| Formula | Space group | System | Theory | Remark | Result |
|---|---|---|---|---|---|
| P-4m2 phase of Si₃Ge with indium substituted for 2.08% of its silicon atoms (7.5×10²⁰ dopants per cm³) | - | ordered alloy, periodic array of neutral dopants, site beside 2 Si and 2 Ge, at the undoped r2SCAN lattice, site symmetry mm2, no spin-orbit coupling | LAK on r²SCAN geometries | the same calculation in HSE06 missed its lab check; another form is close in energy, and other methods may prefer it | calculated band gap change of the undoped host at the same hole concentration in a jellium background 0.015 eV; optical effective mass of the undoped host with the same number of holes in a jellium background 0.360 m_e; unscreened free-carrier plasma energy of the dopant-free host under p-type jellium doping to the same carrier concentration 1.70 eV |
| W (tungsten) | Im-3m, #229 | phosphorus atoms randomly occupying tungsten lattice sites, mean over directions with stationary atoms, 12.0 defects for every 100 sites of the host lattice | PBEsol + Kubo-Greenwood | not checked against measurements; spin-orbit coupling, which is left out, would probably raise it | residual electrical resistivity 104 μΩ·cm; residual resistivity per unit defect concentration 8.7 μΩ cm per % of sites |